Simulation summary

At the r2SCAN molecular dynamics level, one impact of a neutral 50 eV Ar atom on pristine Si0.5Ge0.5(100) in the p(2×2) asymmetric-dimer configuration (incident at 55° from the normal, on a line that passes 1.65 Å from Ge at the top and 1.99 Å from Ge 1.5 Å below the top, slab at 0 K, depths below the host's highest atom, negative above it) (remark: one trajectory, not a mean) shows a projectile kinetic energy Ek at time 26.7 fs of 44.19 eV, a projectile kinetic energy Ek at time 31.1 fs of 45.05 eV, a projectile kinetic energy Ek at time 42.9 fs of 35.87 eV, a projectile kinetic energy Ek at time 50.1 fs of 31.69 eV, a projectile kinetic energy Ek at time 75.9 fs of 32.10 eV and a projectile kinetic energy Ek at time 96.2 fs of 34.91 eV. At the r2SCAN molecular dynamics level, one impact of a neutral 25 eV Ar atom on initially bare TiN(100), after adding 8.4 Cl per nm² (incident along the normal, on a line that passes 1.36 Å from Cl 2.2 Å above the top and 1.01 Å from N 0.3 Å below the top, slab at 0 K, depths below the host's highest atom, negative above it) (remark: one trajectory, not a mean) shows a projectile kinetic energy Ek at time 192.8 fs of 2.58 eV. According to r2SCAN molecular dynamics, one impact of a neutral 25 eV Ar atom on fluorinated (-111) surface of monoclinic HfO2 with 18.3 fluorine atoms per square nanometer (incident at 55° from the normal, on a line that passes 1.85 Å from F 1.2 Å above the top and 0.91 Å from F 0.9 Å above the top, slab at 0 K, depths below the host's highest atom, negative above it) (remark: the total energy wasn't well conserved; one trajectory, not a mean) has a projectile kinetic energy Ek at time 36.8 fs of 22.97 eV, a projectile kinetic energy Ek at time 42.9 fs of 21.88 eV, a projectile kinetic energy Ek at time 57.5 fs of 14.06 eV, a projectile kinetic energy Ek at time 66.9 fs of 7.55 eV, a projectile kinetic energy Ek at time 80.7 fs of 3.24 eV and a projectile kinetic energy Ek at time 130.1 fs of 3.11 eV. According to r2SCAN molecular dynamics, one impact of a neutral 25 eV Ar atom on β-Si3N4(0001) with 6.0 NH2/nm² and 6.0 NH/nm² after substituting Cl for 6.0 NH2/nm² (incident along the normal, on a line that passes 0.08 Å from H 0.7 Å above the top and 0.49 Å from N 0.1 Å below the top, slab at 0 K, depths below the host's highest atom, negative above it) (remark: one trajectory, not a mean) has a projectile kinetic energy Ek at time 35.9 fs of 7.78 eV, a projectile kinetic energy Ek at time 44.3 fs of 3.10 eV, a projectile kinetic energy Ek at time 87.8 fs of 1.87 eV, a projectile kinetic energy Ek at time 123.7 fs of 3.05 eV, a projectile kinetic energy Ek at time 169.5 fs of 3.60 eV and a projectile kinetic energy Ek at time 199.6 fs of 3.70 eV. According to r2SCAN molecular dynamics, one impact of a neutral 25 eV Ar atom on α-quartz SiO2(0001) with 9.7 geminal silanols per nm² after substituting Cl for 6.3 OH per nm² (incident along the normal, on a line that passes 1.52 Å from Cl 0.7 Å above the top and 1.33 Å from O 2.2 Å below the top, slab at 0 K, depths below the host's highest atom, negative above it) (remark: one trajectory, not a mean) has a projectile kinetic energy Ek at time 478.9 fs of 1.72 eV. At the r2SCAN molecular dynamics level, one impact of a neutral 50 eV Ar atom on Cl-terminated Si(100)-(2×1) (one Cl per dimer atom) (incident at 55° from the normal, on a line that passes 0.91 Å from Cl 1.9 Å above the top and 1.65 Å from Si 1.2 Å below the top, slab at 0 K, depths below the host's highest atom, negative above it) (remark: one trajectory, not a mean) shows a projectile kinetic energy Ek at time 25.9 fs of 49.17 eV, a projectile kinetic energy Ek at time 30.2 fs of 44.65 eV, a projectile kinetic energy Ek at time 37 fs of 26.03 eV, a projectile kinetic energy Ek at time 70.9 fs of 19.13 eV, a projectile kinetic energy Ek at time 131.6 fs of 13.27 eV and a projectile kinetic energy Ek at time 210.2 fs of 6.17 eV. At the r2SCAN molecular dynamics level, one impact of a neutral 50 eV Ar atom on monolayer graphene in vacuum (incident at 75° from the normal, on a line that passes 1.77 Å from C at the top and 1.39 Å from C at the top, slab at 0 K, depths below the host's highest atom, negative above it) (remark: one trajectory, not a mean) shows a projectile kinetic energy Ek at time 0.8 fs of 50.03 eV, a projectile kinetic energy Ek at time 5 fs of 50.03 eV, a projectile kinetic energy Ek at time 9.2 fs of 50.01 eV, a projectile kinetic energy Ek at time 13.4 fs of 49.96 eV, a projectile kinetic energy Ek at time 17.6 fs of 49.88 eV and a projectile kinetic energy Ek at time 21.8 fs of 49.70 eV. At the r2SCAN molecular dynamics level, one impact of a neutral 25 eV Ar atom on bare non-crystalline InGaZnO4 (incident along the normal, aimed at a point 0.1 Å from the middle of the widest gap between the top atoms, on a line that passes 1.13 Å from O 1.8 Å below the top and 1.83 Å from Zn 2.4 Å below the top, slab at 0 K, depths below the host's highest atom, negative above it) (remark: the total energy wasn't well conserved; one trajectory, not a mean; a learned potential made the glass) shows a projectile kinetic energy Ek at time 393.3 fs of 1.66 eV.